{"formula": "LiMn11Ge11O32(SO4)", "sg": "P1", "xc": "HSE06 hybrid DFT", "remark": "the magnetic order is undecided", "net moment [μB/atom]": 0.40}
{"formula": "Na2Sr(O2)2", "sg": "C2/m", "xc": "HSE06 hybrid DFT", "net moment [μB/atom]": 0.00}
{"formula": "lithium strontium bismuth telluride LiSr2BiTe", "sg": "P63/mmc", "xc": "r2SCAN+rVV10", "net moment [μB/atom]": 0.00}
{"formula": "TlSbO3", "sg": "R3m", "xc": "r2SCAN+rVV10", "net moment [μB/atom]": 0.00}
{"formula": "KAgBeSiS4", "sg": "I-4", "xc": "r2SCAN meta-GGA", "net moment [μB/atom]": 0.00}
{"formula": "RbSc10O3", "sg": "R3m", "xc": "r2SCAN meta-GGA", "remark": "the magnetic order is undecided", "net moment [μB/atom]": 0.20}
{"formula": "potassium lithium tantalum telluride KLiTa4Te3", "sg": "Cmcm", "xc": "r2SCAN meta-GGA", "net moment [μB/atom]": 0.00}
{"formula": "OsSiTe", "sg": "Pmn21", "xc": "r2SCAN+rVV10", "net moment [μB/atom]": 0.00}
{"formula": "aluminum chromium sulfide AlCrS3", "sg": "P3m1", "xc": "r2SCAN+rVV10", "remark": "the magnetic order is undecided", "net moment [μB/atom]": 0.60}
{"formula": "Sc3Hf2N", "sg": "P63/mmc", "xc": "r2SCAN meta-GGA", "remark": "the magnetic order is undecided", "net moment [μB/atom]": 0.30}
{"formula": "V2TeO7", "sg": "P212121", "xc": "r2SCAN meta-GGA", "net moment [μB/atom]": 0.00}
{"formula": "ordered Cs0.5Rb0.5Ni6In7", "sg": "R3m", "xc": "r2SCAN+rVV10", "net moment [μB/atom]": 0.00}
{"formula": "ordered Ta1.5Nb0.5Si", "sg": "Cmmm", "xc": "r2SCAN meta-GGA", "net moment [μB/atom]": 0.00}
{"formula": "SrRhAl2", "sg": "Cmcm", "xc": "r2SCAN meta-GGA", "net moment [μB/atom]": 0.00}
{"formula": "VMn8Si2B9", "sg": "Cmcm", "xc": "r2SCAN meta-GGA", "remark": "the magnetic order is undecided", "net moment [μB/atom]": 0.00}
{"formula": "CsBaBi2Nb3O12", "sg": "R32", "xc": "DFT (PBEsol)", "net moment [μB/atom]": 0.00}